Calculated properties

Si(100)-(2×1), with one F on each dimer atom, etch step F2(g) → F (on a further Si) + F (on its neighbour Ge and a further Si), with the surface's Ge-Si parted (the first reaction of F2 near the Si-Ge back bond of (*Ge)(*Si)SiF2; once the site has reacted with 1 F2; Ge in place of one of the site's Si neighbours), 1.18 nm² cell by r²SCAN+rVV10 => zero-point correction to the adsorption energy before reaction 0.02 eV, zero-point correction to the reaction energy (from the separated reactants to the product) 0.05 eV